formula & space group & theory & remark & ΔH$_f$ [eV atom⁻¹] \\
\hline
CoIrW$_2$ & Pmmm & LDA & - & -0.1 \\
Al$_3$CuY$_3$Ge$_2$ & P$\bar{6}$2m & MS2 & - & -0.7 \\
Hf2TaN3 & Immm & HSE06 & - & -1.5 \\
Al$_2$Fe$_3$Si & P4/mmm & PBEsol & doubtful: it relaxed to a cell whose proportions differ from the given one's by over 8% & -0.5 \\